Calculated properties

At the HSE06+D3 level, ZrTeSe4 (space group No. 12) shows a shortest distance from Te to its first shell of neighbours of 2.753 Å and a longest distance from Te to its first shell of neighbours of 2.766 Å.
At the r2SCAN+D3(BJ) level, SnPt2STe4Se (space group No. 8) shows a shortest distance from Te to its first shell of neighbours of 2.658 Å and a longest distance from Te to its first shell of neighbours of 3.496 Å.
At the r2SCAN+rVV10 level, ZrNbSe3Te (space group No. 6) shows a shortest distance from Te to its first shell of neighbours of 2.814 Å and a longest distance from Te to its first shell of neighbours of 2.891 Å.
According to HSE06, Sc8Te3Se9 (space group No. 5) has a shortest distance from Te to its first shell of neighbours of 2.856 Å and a longest distance from Te to its first shell of neighbours of 2.912 Å.
At the HSE06 level, Mg4WTe3O16 (space group No. 5) shows a shortest distance from Te to its first shell of neighbours of 1.836 Å and a longest distance from Te to its first shell of neighbours of 2.021 Å.
According to HSE06, Pb4S3Te (space group No. 12) has a shortest distance from Te to its first shell of neighbours of 3.155 Å and a longest distance from Te to its first shell of neighbours of 3.192 Å.
At the r2SCAN level, PdTe5 (space group No. 12) shows a shortest distance from Te to its first shell of neighbours of 2.689 Å and a longest distance from Te to its first shell of neighbours of 3.669 Å.
According to r2SCAN+D3(BJ), Hf3PtS4Te4 (space group P2/m) has a shortest distance from Te to its first shell of neighbours of 2.844 Å and a longest distance from Te to its first shell of neighbours of 2.945 Å.
According to r2SCAN+D3(BJ), As2Te5 (space group No. 12) has a shortest distance from Te to its first shell of neighbours of 2.671 Å and a longest distance from Te to its first shell of neighbours of 2.991 Å.
At the r2SCAN level, Hg4SSe2Te (space group No. 160) (biaxially strained by -1.5% in the (10-10) plane) (remark: doubtful: the k-mesh, or the interpolation on it, may be too coarse) shows a shortest distance from Te to its first shell of neighbours of 2.769 Å.
According to HSE06, K2SrCd2Te4 (space group No. 12) has a shortest distance from Te to its first shell of neighbours of 2.773 Å and a longest distance from Te to its first shell of neighbours of 2.976 Å.
At the r2SCAN level, Sc4SbTe4 (space group C2/m) shows a shortest distance from Te to its first shell of neighbours of 2.902 Å and a longest distance from Te to its first shell of neighbours of 2.972 Å.
At the HSE06+D3 level, Ga4TeS3 (space group No. 6) shows a shortest distance from Te to its first shell of neighbours of 2.596 Å and a longest distance from Te to its first shell of neighbours of 2.610 Å.
At the PBEsol level, CrInTe4 (space group No. 10) shows a shortest distance from Te to its first shell of neighbours of 2.628 Å and a longest distance from Te to its first shell of neighbours of 3.084 Å.